compound; symmetry; functional; B0 [GPa]
Ca2Pd2Ru2Si3Ge; C2; PET-OMat-S (machine-learned potential); 110
Ag₄NaI₅; I4/mmm; PET-OMat-S (machine-learned potential); 28
Nb₂Lu₂S₃O₅; P1; DFT (PBEsol); 107
NbPb₂ScO₆; Amm2; PET-OMAD-S (machine-learned potential); 104
SnSi₂Ge₄C; Pm; PET-MAD-S 1.6 (machine-learned potential); 79
LuLiSi₂O₆; R3̄; DFT (PBEsol); 150
Ti₄Si₂CN; P3̄m1; PET-OMat-S (machine-learned potential); 174
AuSr₂P; R3m; PET-MAD-S 1.6 (machine-learned potential); 40